Simulation summary

Formula & Space group & Case & Functional & Remark & Relaxed work of separation (both faces together) [J/m²] \\
\hline
Co & P6₃/mmc, no. 194 & (0001) cleavage with Te replacing Co atoms at the fracture plane, Te coverage 4.78 atoms nm⁻² or 1 per 4 primitive 1×1 cells, no net cell charge, cleavage through a 1.98 Å interlayer gap & r²SCAN on rescaled PBEsol geometries & not checked against measurements & 1.887 \\
Cu & Fm3̄m, no. 225 & (111) cleavage with Cd replacing Cu atoms at the fracture plane, Cd coverage 4.52 atoms nm⁻² or 1 per 4 primitive 1×1 cells, no net cell charge, cleavage through a 2.06 Å interlayer gap & r²SCAN+rVV10 on r²SCAN geometries & not checked against measurements & 2.94 \\